DFT results

DFT (PBEsol) run on amorphous SiO2 with 4.1 OH per nm², band of the antisymmetric Si-O stretch of OH bonded to Si (mixed with the bend of OH bonded to Si; motion of the slab's own bonds; one mode per cell) at the reacting site before the step O-H* + SiMe3Cl → O-SiMe3* + HCl, 1.5 nm² cell (remark: one small patch, and a learned potential made the glass) finished: average bond length for the stretching mode = 1.620 Å
optB88-vdW//r2SCAN+rVV10 run on bare Cu(111) surface, reaction MoCl5 → MoCl4* + Cl*, 0.88 nm² of surface per supercell (remark: r2SCAN+rVV10 missed its lab check on barriers) finished: ETS − EIS, with the adsorbed state as initial state (IS) = 0.24 eV, ETS relative to the separated reactants = -2.44 eV
ωB97M(2)//PBE0-D3(BJ) run on gas-phase reaction P(NiPr2)3 → P(NiPr2)2 + NiPr2 (remark: not checked against measurements) finished: BDE_298 = 248.3 kJ mol⁻¹
harmonic transition-state theory on r2SCAN+rVV10//rev-vdW-DF2 run on Hf(NH2)Cl3*-to-Hf(HCl)(NH)Cl2* step over the Hf/N-terminated HfN(100) facet (remark: the same calculation in rev-vdW-DF2 missed its lab check on barriers; the program warned about an electronic state) finished: log10 kf(200 °C) in s⁻¹ = -18.1, log10 kf(300 °C) in s⁻¹ = -12.4, log10 kf(400 °C) in s⁻¹ = -8.3, log10 kb(300 °C) in s⁻¹, backward reaction = 12.1
PBEsol on r2SCAN+rVV10 geometries run on unsupported (011) nanosheet comprising 8 cationic layers of m-HfO2 (P21/c), clean film held at +1.5% biaxial lattice strain (remark: not checked against measurements) finished: surface energy per unit area (mean of both faces, relative to the equally strained crystal) = 1.6 J/m², total energy referenced to the zero-strain bulk monoclinic phase (space group P21/c) = 484.6 meV per cation, energy of the corresponding bulk at the same strain with respect to unstrained monoclinic (P21/c) bulk = 13.4 meV per cation, vacuum-level difference ΔE_vac between the two sides (absolute value) = 0.00 eV
r2SCAN meta-GGA run on a-InGaZnO4 cooled at a rate of 270 × 10¹² K/s, Ga atom (bonded to 5 O; to 4 O without the defect; 3.10 Å from the defect) at interstitial H (charge -1; as a hydroxyl; nearest metals Ga at 2.3 Å, Ga at 2.6 Å, In at 2.9 Å, Ga at 2.9 Å and Zn at 3.0 Å) (remark: such values missed their lab check; a learned potential made the glass; metals trap two of the electrons, and in HSE06 such forms are almost never as stable as charge +1; includes a lasting rearrangement of the glass) finished: quadrupole interaction constant C_Q of the ⁷¹Ga nucleus = -26.6 MHz, EFG asymmetry parameter η = 0.37
r2SCAN+rVV10 run on mono-H-terminated Si(111), one H per top-layer Si, etch step (*Si)SiCl3 + HCl(g) → *SiH + SiCl4(g) (HCl breaking the last Si-Si back bond; once the site has reacted with 2 HCl), periodic surface cell, 1.15 nm² in area (remark: not checked against measurements; other bonds change too) finished: energy of the adsorbed product state with respect to the separated reactants = -0.85 eV
harmonic transition-state theory on optB88-vdW//rev-vdW-DF2 run on reaction HI* → H* + I* on Sc/Si-terminated ScSi(010) (axes c < a < b) (remark: the same calculation in rev-vdW-DF2 missed its lab check on barriers; the program warned about an electronic state; the saddle is mainly another motion than the bond's breaking) finished: log10 of the reverse reaction rate per site in s⁻¹ at unit coverages and 300 °C = -9.4
r2SCAN meta-GGA run on monoclinic gallium oxide, nitrogen-vacancy pair (NO–VGa), charge +3, at a 4-fold site of Ga and a 3-fold site of O, C1 but nearly Cs symmetry, atom: the defect's N, with 3 O as neighbours (remark: the defect's name may not fit its relaxed structure) finished: largest eigenvalue of the on-site force-constant matrix (all other atoms held fixed) = 44.0 eV/Å², on-site force constant along the intermediate principal axis (all other atoms fixed) = 39.8 eV/Å², self-force constant along the softest principal axis with the rest of the lattice frozen = 17.3 eV/Å²
HSE06-D3(BJ)//r2SCAN+rVV10 run on otherwise H-terminated Si(111), reaction CH3* + H* → CH4(g) (recombinative desorption) at two neighbouring top atoms (Ge-CH3 and Ge-H), slab model with a 1.15 nm² lateral cell (remark: r2SCAN+rVV10 missed its lab check on barriers; a state with two lone dangling bonds may have a lower, spin-polarized form) finished: barrier height = 2.66 eV, Ea,rev (from adsorbed products) = 1.35 eV
r2SCAN+rVV10//rev-vdW-DF2 run on the reaction HF* → F* + H* on Mo(110) precovered with 10.7 O per nm², 1.12 nm² cell (remark: not checked against measurements; the layer rearranges into a lower form than its reference; the layer has a lower arrangement that the search missed) finished: ΔE_rxn (species adsorbed separately) = -1.38 eV
scalar-relativistic r2SCAN run on isolated neutral Si–Lu atom pair, different orbitals for different spins, lowest state found finished: N↑ − N↓ at 2 Å separation = 1
r2SCAN + spin-orbit coupling run on hexagonal CaHg2 (space group #191), crystal structure from r2SCAN finished: ρ₀λ product along a (constant mean free path approximation) = 18.6 ×10⁻¹⁶ Ω m², ρλ along the c axis at constant λ = 14.6 ×10⁻¹⁶ Ω m², ρλ (constant λ, from direction-averaged σ) = 17.1 ×10⁻¹⁶ Ω m²
detailed balance with unit sticking on rev-vdW-DF2 run on AlI adsorbed on Al-terminated Al3Ta(110) (remark: this method missed its lab check on binding energies; the surface itself rearranges; some starts fell apart, so it may be short-lived) finished: log10(kd/s⁻¹) for desorption at 200 °C = -1.0, log10(kd/s⁻¹) for desorption at 300 °C = 2.0, log10(kd/s⁻¹) for desorption at 400 °C = 4.1
DD-r2SCAN run on wurtzite gallium nitride (space group #186), lithium substitutional on gallium (LiGa), lowest-energy configuration for each charge state (remark: not checked against measurements) finished: lowest principal elastic dipole moment at charge -2 and EF = Ev (positive sign: defect expands the lattice) = 0.8 eV, intermediate principal double-force moment of the defect (elastic dipole, positive = expansive), charge -2, Fermi level at the top of the valence band = 0.8 eV, largest eigenvalue of the defect force-dipole tensor at charge -2, with the Fermi level at the valence band edge (positive when the defect expands the lattice) = 5.2 eV
r2SCAN meta-GGA run on amorphous In-Ga-Zn-O (In:Ga:Zn = 10:1:1), O atom (bonded to 3 In and 1 Zn; 3.07 Å from the defect) at an O vacancy holding one H (charge +1; as H on metal; the missing O was bonded to 4 In; nearest metals In at 2.0 Å, In at 2.3 Å, In at 2.6 Å, In at 2.7 Å and Ga at 3.4 Å) (remark: not checked against measurements; a learned potential made the glass; without the cell's charged background, about 0.2 eV higher per unit of positive charge; with the core hole its sign may differ) finished: initial-state chemical shift of the O 1s binding energy from its mean in the defect-free film = -0.17 eV, O 1s binding energy shift in the initial-state approximation, relative to the same atom without the defect = 0.06 eV
RPBE//rev-vdW-DF2 run on reaction Co(iPr-dad)2(g) + 1/3 Si3H8(g) → CoSi(s) + 2 CH3CH(CH3)NCCHNC(CH3)CH3(g) + 10/3 H2(g), iPr-dad: 1,4-diisopropyl-1,4-diazabutadiene (remark: this method missed its lab check, putting depositions too far uphill) finished: ΔEel for the reaction = 1.26 eV, ΔG_rxn (200 °C, each gas at 1 bar) = -2.18 eV, ΔG_rxn (300 °C, each gas at 1 bar) = -2.78 eV, ΔG_rxn (400 °C, each gas at 1 bar) = -3.38 eV
r2SCAN+rVV10 run on (0001)-oriented β-Si3N4 with 6.0 NH2 and 6.0 NH surface species per nm², band of the antisymmetric Mo-Cl stretch of Cl bonded to Mo (mixed with the skeletal bend at Mo bonded to three Cl and two N; skeletal bend at Si bonded to four N; one mode per cell) at the reacting site after the step N-MoCl4* + NH3 → N-MoCl3(NH2)* + HCl (earlier: MoCl5 binds at N-H and loses Cl as HCl; one surface proton had also moved), computational cell 1.5 nm² in area (remark: such values missed their lab check in r2SCAN+rVV10; the product may have lower forms; less sure, as it couples to atoms that were held) finished: harmonic frequency = 325 1/cm, harmonic frequency with H replaced by D = 325 1/cm
optB88-vdW//rev-vdW-DF2 run on TiH on the N/Ti-terminated (100) surface of TiN (remark: the same calculation in rev-vdW-DF2 missed its lab check) finished: E_form (ref. Ti(s), H2(g)) = 1.40 eV
r2SCAN-D4//ωB97X-D3(BJ) run on gaseous RhCl2⁻, triplet, anion of: rhodium dichloride (remark: the singlet is spin-contaminated, so the true gap is probably about twice this) finished: singlet energy relative to the triplet (without ZPE) = 0.53 eV
HSE06 on r2SCAN+rVV10 geometries run on SnS-type GeS monolayer, initially polar structure relaxed at -2% armchair strain and fixed zigzag cell length (remark: not checked against measurements) finished: calculated band-gap energy = 2.3 eV
HSE06 hybrid DFT run on 4H-silicon carbide (space group #186), interstitial nitrogen atom (N_i), lowest-energy configuration for each charge state (remark: not checked against measurements) finished: defect level E(0/-1) − Ev, hydrostatic strain with ΔV/V₀ = -1.5% = 1.985 eV, defect level E(0/-1) − Ev, hydrostatic strain with ΔV/V₀ = +1.5% = 2.015 eV, defect level E(0/-1) − Ev, (001) biaxial strain of -2% = 2.053 eV, defect level E(0/-1) − Ev, (001) biaxial strain of +2% = 1.777 eV, CTL (0/-1) from the valence band edge at -1% strain, [100] uniaxial loading, most favourable orientation = 1.916 eV, CTL (0/-1) from the valence band edge at +1% strain, [100] uniaxial loading, most favourable orientation = 1.918 eV
r2SCAN on r2SCAN+rVV10 geometries run on Si32C16O48H32 model of organosilicate glass (SiCOH) in which one bridge in four is CH2, one NO molecule, at the bottleneck of a single glass model, ring made of 10 Si, 3 C and 7 O, centered 1.62 Å from the nearest atom of the undeformed glass, closest gas–glass pair O–H at 2.10 Å (remark: not checked against measurements; the glass is a bond-switching model; the search can miss sites where the gas takes an electron or reacts) finished: permeation energy barrier ΔE_perm (top of the easiest pathway through the glass, with the free gas as zero) = 0.79 eV, diffusion barrier (highest point on the lowest-barrier path through the glass, relative to the lowest-energy site) = 0.93 eV
r2SCAN meta-GGA run on amorphous In-Ga-Zn oxide (In:Ga:Zn = 1:1:4), Zn atom (bonded to 4 O; 3.28 Å from the defect) at an O vacancy (charge 0; the missing O was bonded to 1 In, 1 Ga and 1 Zn; nearest metals In at 1.9 Å, Zn at 2.0 Å, Ga at 2.0 Å, Zn at 3.2 Å and Zn at 3.3 Å) (remark: such values missed their lab check; a learned potential made the glass; it may ionize in a larger cell; the sign means little, as η is near 1) finished: zinc-67 quadrupolar coupling C_Q = 15.5 MHz, EFG asymmetry parameter η = 0.94
CCSD(T)//ωB97X-D3(BJ) run on gas-phase dissociation Zn(iPr)2 → Zn(iPr) + iPr (remark: not checked against measurements) finished: D_0 = 2.69 eV
HSE06 on r2SCAN+rVV10 geometries run on Gd-doped monoclinic Hf0.5Zr0.5O2 (P21/c) with Gd on 12.5% of cation sites and charge-compensating vacancies on 3.12% of O sites, -2% biaxial strain relative to the polar phase's (001) plane, lowest-energy orientation for this phase, one Hf14Zr14Gd4O62 SQS cell (remark: not checked against measurements; 4f levels left out) finished: calculated band-gap energy (counting any defect levels) = 5.3 eV
PBEsol + Landauer transport run on Co at the (11-23)[1-100] symmetric tilt grain boundary in hcp Ru, substituting for Ru, 1.21 solute atoms per nm² (remark: the same calculation in r2SCAN missed its lab check on pure metals' clean boundaries; what a magnetic solute adds depends strongly on the functional; the functionals differ on the solute's moment; may not be converged) finished: specific resistance of the spin-up channel = 1.27 fΩ m², specific resistance, ↓ spin channel only = 1.28 fΩ m²
a collision-limit estimate on ωB97M-V//PBE0-D3(BJ) run on gas-phase reaction SbCl2I → SbCl2 + I (remark: not checked against measurements) finished: upper bound on log10(k∞/s⁻¹) at 200 °C = -5.1, upper bound on log10(k∞/s⁻¹) at 300 °C = -1.4, upper bound on log10(k∞/s⁻¹) at 400 °C = 1.2
HSE06 on r2SCAN+rVV10 geometries run on monoclinic (P21/c) Hf0.5Zr0.5O2 with La on 6.25% of the cation sites and compensating vacancies on 1.56% of the O sites, clamped to the polar phase's (111) plane at +1% biaxial strain, in its own lowest orientation, one quasi-random Hf15Zr15La2O63 cell (remark: not checked against measurements) finished: calculated band-gap energy (counting any defect levels) = 5.0 eV
PBE0-D3(BJ) run on gas-phase reaction AlCl2(NMe2) → AlCl2 + NMe2 finished: interatomic distance from aluminum to the nitrogen atom of the leaving ligand in the reactant = 1.751 Å, summed Wiberg-Mayer bond order to the departing ligand = 0.91, relaxed force constant of the breaking bond = 422 N/m, q_Bader(leaving ligand) in the reactant = -0.77 e, De (frozen fragment geometries) = 382 kJ mol⁻¹
CCSD(T)//ωB97X-D3(BJ) run on the gas-phase dissociation MoH2Cl → MoH2 + Cl (remark: not checked against measurements) finished: D_0 = 3.91 eV
ωB97M(2) with measured sublimation enthalpies and rev-vdW-DF2's formation energy of the solid run on reaction Ru(EtCp)2(g) + 1/2 [Al(N(CH3)2)3]2(g) → RuAl(s) + 47/20 cyclo[C(CHCH3)CHCHCHCH](g) + 11/20 CH3NCH2(g) + 49/20 HCN(g) + 6 H2(g) (remark: the same calculation in ωB97M-V missed its lab check) finished: heat of reaction at 298 K (ΔH) = 9.32 eV